| Compound | System | Method | Result |
|---|---|---|---|
| vacancy-compensated Pb-doped HfO2 in the antipolar Pbca structure, 9.38% Pb on cation sites, 4.69% V_O on O sites | stress-free, one quasi-random Hf29Pb3O61 cell | r2SCAN+rVV10 | mean atomic charge of Pb from Bader analysis 1.38 e; mean atomic charge of Hf from Bader analysis 2.72 e; mean atomic charge of O from Bader analysis -1.36 e |
| t-ZrO2:Pb (P42/nmc) with 3.12% Pb on the cation sublattice and 1.56% charge-compensating V_O on the O sublattice | stress-free, one quasi-random Zr31PbO63 cell | r2SCAN+rVV10 | mean atomic charge of Pb from Bader analysis 1.35 e; mean atomic charge of Zr from Bader analysis 2.69 e; mean atomic charge of O from Bader analysis -1.35 e |
| polar Pca2₁ phase of ZrO2 with 9.38 cat.% Pb and compensating vacancies on 4.69% of O sites | stress-free, one quasi-random Zr29Pb3O61 cell | r2SCAN+rVV10 | mean atomic charge of Pb from Bader analysis 1.36 e; mean atomic charge of Zr from Bader analysis 2.67 e; mean atomic charge of O from Bader analysis -1.34 e |